When the reaction O-[C3H9Si]* + WF6 → O-WF5* + [C3H9Si]F at a full inhibitor layer of (dimethylamino)trimethylsilane (bound by SiMe3(NMe2) + H* → SiC3H9* + C2H7N; 2.8 per nm²) on a-SiO2 (4.1 OH/nm²) (1.45 nm² supercell) is calculated with r²SCAN+rVV10 (remark: one patch of a glass that a learned potential made; the slab has a lower form), the reacting Si-F distance at the transition state is 1.92 Å, the reacting W-O distance at the transition state is 2.03 Å, the reacting Si-O distance at the transition state is 2.30 Å and the reacting W-F distance at the transition state is 2.02 Å.